Computed values

(10-10) rhombohedral K2MnGeF6 surface (R-3, No. 148), 5.2 Å thin film; MACE-MPA-0 (machine-learned potential); specific surface energy: 0.29 J m⁻²
tetragonal MnFeCo2 (P4/mmm, No. 123); PBEsol; electronic DOS in a window of about ±0.4 eV centered on the Fermi energy: 0.683 states/eV per atom; spin polarization near the Fermi level: 33.01 %; Hill shear modulus: 118.1 GPa; Young's modulus (Voigt–Reuss–Hill average): 300.5 GPa; elastic stiffness constant C11: 393.3 GPa; elastic stiffness constant C12: 106.1 GPa
monoclinic CaSnP2O8 (C2/m, No. 12), Sb_Sn center, 1 in every 4 substituted; HSE06; lattice constant a: 8.092 Å; lattice constant b: 5.287 Å; cell length c: 7.248 Å; average distance from the dopant site to its 6 nearest neighbors: 2.117 Å; lattice volume change on a per-atom basis: 0.972 %
tetragonal TaV5Si2 (P-4m2, No. 115); r2SCAN; volume per atom: 13.5 Å^3/atom
Li4Si2Se5S (Cm); PET-OMAD-S (machine-learned potential); incompressibility: 32 GPa
InB3N4 (P3m1), (11-20) surface, 5.5 Å film; HSE12s (remark: doubtful: this k-mesh is coarse for a metal); conduction band minimum below the vacuum level: 3.72 eV
monoclinic Ga8Al3 (C2/m, No. 12), neutral V_Ga center (site 2 of 4), Ga-rich case, periodic cell with 44 atoms; r2SCAN (remark: doubtful); E_form: -0.21 eV
hexagonal RhCo7 (P-6m2, No. 187), Ir_Co center (site 1 of 3), 1 in every 21 substituted; r2SCAN (remark: doubtful: it includes the strain energy of another functional's geometry); substitutional energy: -0.11 eV
Mg5Ni3O8 (R-3m); HSE06; theoretical largest energy gap near the Fermi level: 4.924 eV; theoretical E_LUMO − E_HOMO: 4.924 eV; largest local spin magnetic moment μ_spin: 1.698 μB
EuMg2Sb2 (P-3m1); PBEsol+SOC; electronic DOS in a window of about ±0.4 eV centered on the Fermi energy: 1.122 states/eV per atom; largest local spin magnetic moment μ_spin: 6.563 μB; maximum absolute m_orb over all atomic sites: 0.271 μB
monoclinic Y3PtNi8 (Cm, No. 8), neutral Y_Ni center (site 3 of 4), 36-atom supercell; HSE06; electronic DOS in a window of about ±0.4 eV centered on the Fermi energy: 0.490 states/eV per atom
tetragonal Ti5S4 (I4/m, No. 87), Se_S center, 1 in every 12 substituted; r2SCAN; lattice constant a: 9.409 Å; cell length c: 3.375 Å; average distance from the dopant site to its 6 nearest neighbors: 2.599 Å; lattice volume change on a per-atom basis: 0.870 %
BaPtGa3, (100) surface slab, thickness ~11 Å, Al replacing the outermost Ga atoms; HSE12s; electronic DOS in a window of about ±0.2 eV centered on the Fermi energy: 0.540 states/eV per atom
trigonal AlNbCN (P3m1, No. 156), neutral N_Al center (next to 4 C), 36-atom supercell; r2SCAN; average displacement of first-nearest-neighbor atoms away from the defect site: 0.250 Å; largest host-atom relaxation distance: 0.569 Å
Ba6Pd2Zn (P-31m), (11-20) surface, 7.9 Å film; HISS; electronic DOS in a window of about ±0.2 eV centered on the Fermi energy: 0.727 states/eV per atom
trigonal BiGaTeO6 (P312, No. 149); PBEsol; ΘD (elastic): 424.8 K
cubic Ta3Ni (Pm-3n, No. 223), Sc_Ta center, 1 in every 24 substituted; rVV10 (remark: doubtful: it includes the strain energy of another functional's geometry); substitutional energy: 0.02 eV
FeCoNi6 (Fm-3m); GAM; volume per atom: 11.2 Å^3/atom
cubic CrAsSe (P213, No. 198), neutral H_i center, relative to the pure elements, supercell of 24 atoms; HSE06; E_form: 1.33 eV
rhombohedral Hf2V3Rh (R-3m, No. 166); r²SCAN+SOC; electronic DOS in a window of about ±0.4 eV centered on the Fermi energy: 0.796 states/eV per atom
(10-11) rhombohedral RhCo4 surface (R-3m, No. 166), 8.8 Å thin film; optB88-vdW; theoretical band gap: 0.00 eV
monoclinic FeIr2 (P21/m, No. 11); PBEsol; electronic DOS in a window of about ±0.4 eV centered on the Fermi energy: 1.080 states/eV per atom; largest local spin magnetic moment μ_spin: 2.242 μB
trigonal Cs2SrMnBr6 (P-3m1, No. 164), neutral Sr_i center, relative to the pure elements, supercell of 30 atoms; r²SCAN+rVV10; E_form: 1.30 eV
cubic HfFe4Pt (F-43m, No. 216), Ta_Hf center, 1 in every 4 substituted; HSE06 (remark: doubtful: it includes the strain energy of another functional's geometry); substitutional energy: 0.77 eV
cubic Ba2ScAsO6 (Fm-3m, No. 225), N_O center, 1 in every 24 substituted; DD-r²SCANH; theoretical largest energy gap near the Fermi level: 3.071 eV; theoretical E_LUMO − E_HOMO: 0.000 eV; total spin moment per cell: 1 μB; largest local spin magnetic moment μ_spin: 0.711 μB
β-lithium iron phosphate, Cr_Fe center, 1 in every 4 substituted; r2SCAN; total spin moment per cell: 16 μB; largest local spin magnetic moment μ_spin: 3.561 μB
monoclinic MgCd2ZnTe3S (Cm, No. 8); HSE03 (remark: doubtful: it includes the strain energy of another functional's geometry); E_mix (ref. MgCd2ZnTe4 and MgCd2ZnS4, both P-42m): 32.59 meV atom⁻¹
(110) tetragonal Cs3Au2Br surface (P4/mmm, No. 123), 11.9 Å thin film; HSE06; specific surface energy: 0.13 J m⁻²
W2SnS4Se2, sheet; PBEsol (remark: doubtful); ionization potential (IP): 5.43 eV
(11-20) rhombohedral BaPd2Au surface (R-3m, No. 166), 6.9 Å thin film; PET-OMAD-S (machine-learned potential); specific surface energy: 0.95 J m⁻²
tetragonal Sr2AuSb (P4/mmm, No. 123); r2SCAN; lattice constant a: 5.532 Å; cell length c: 4.000 Å
orthorhombic ordered Sr0.75Ca0.25S (Cmmm, No. 65), As_S center (next to 1 Ca and 5 Sr), 1 in every 16 substituted; HSE06; theoretical largest energy gap near the Fermi level: 1.485 eV; theoretical E_LUMO − E_HOMO: 1.077 eV; total spin moment per cell: 1 μB; largest local spin magnetic moment μ_spin: 0.591 μB